DFT results

When a surface Ru atom (bonded to 9 Ru, and to O of the adsorbate; 1.2 Å below the adsorbate-free surface's top heavy atom) beside intact adsorbed MeSO3H on (2×2)-O_hcp/Ru(0001) at θ_O = 0.25 (θ = 0.99 nm⁻²) is calculated with PBEsol ΔSCF on r2SCAN+rVV10 geometries (remark: its lab check passed, but had no case like this; at best metastable, as a reacted form is lower), the Ru 3d5/2 core-level binding energy relative to EF (calibrated against one experimental peak) is 279.77 eV and the Ru 3d5/2 BE shift from the substrate signal is -0.22 eV.
When a surface Ru atom (bonded to 6 Al and 4 Ru, and to S of the adsorbate; 0.1 Å above the adsorbate-free surface's top heavy atom; one of 2 alike) beside reacted COS (split into CO (on Ru) and S (on Al and Ru)) on pristine RuAl (110) facet (θ = 1.00 nm⁻²) is calculated with RPBE ΔSCF on r2SCAN+rVV10 geometries (remark: its lab check passed, but had no case like this; its calibration, in a metal, may not carry over; other products may be lower), the Ru 3d5/2 core-level binding energy relative to EF (calibrated against one experimental peak) is 279.00 eV.